Calculated properties

[r²SCAN] Nb₃GeO₆ (space group #182), biaxially strained by -0.8% in the (0001) plane: volume per atom = 13.0 Å^3/atom